DFT results

tetragonal intermetallic Sc3CoAu2 [P4/mmm], Zn_Au, with 25% zinc by PBEsol => N(E) within ~0.4 eV of E_F 0.737 states/eV per atom, spin polarization near the Fermi level 2.23 %, largest local spin magnetic moment μ_spin 0.718 μ_B
cubic barium calcium rhenium oxide (Ba2CaReO6) [Fm-3m], Rb_Ba, 1/8 substitution by r2SCAN+SOC => substitution energy E_sub 2.08 eV